{"formula": "silicon tetrafluoride (SiF₄)", "sg": "C2/c, monoclinic", "case": "(001) in-plane biaxial strain of +2%", "xc": "vdW-DF-C09", "remark": "doubtful", "harmonic mean of the directional hole effective masses [m0]": 5.849}
{"formula": "C6N6O3", "sg": "P21", "case": "at 2 GPa", "xc": "MS0", "remark": "doubtful", "harmonic mean of the directional hole effective masses [m0]": 3.584}